Formula & System & Functional & Remark & Result \\
\hline
zinc blende AlN co-doped with 25% Mg and 12.5% Ta on the cation sites & fully relaxed Al$_{30}$Mg$_{12}$Ta$_{6}$N$_{48}$ supercell, one special quasi-random structure & DFT (LDA) & the same calculation in HSE06 missed its lab check & calculated bandgap (counting any defect levels) 1.16 eV \\
hydroxylated monoclinic ZrO$_{2}$(001) with 7.5 bridging OH/nm² & reaction O-H* + AlEt3 → O-AlEt2* + C2H6 (first ligand exchange), periodic surface cell, 1.07 nm² & r²SCAN+rVV10 & not checked against measurements & adsorption energy prior to reaction, negative for binding -1.92 eV; reaction energy after desorption of the gaseous product, relative to the separated reactants -2.49 eV; reaction energy at the most stable site found, from separated reactants to separated products -3.40 eV; ΔE$_{rxn}$ from the separated reactants to the adsorbed products, prior to desorption -2.83 eV; desorption energy E$_{des}$ (gaseous product) 0.34 eV \\
gas-phase addition Ta((CH3)3CN)(N(CH3)2)3 + BH3 → TaH(BH2NC(CH3)3)(N(CH3)2)3 & - & PW6B95-D3(BJ)//ωB97X-D3(BJ) & not checked against measurements; part of the path wasn't followed, so the barrier may be higher & H(TS) − ΣH(isolated starting reactants) at 298 K for step 2 of 2 on the singlet path -104.8 kJ/mol \\
w-AlN & H in an interstitial position, total magnetic moment 0 μB for q = +1 and 1 μB for q = 0, metastable configuration at q = +1 & DFT-r2SCAN & one charge is never the lowest (negative U); such values missed their lab check & relaxation energy in charge state +1, from the equilibrium geometry of charge state 0 3.22 eV \\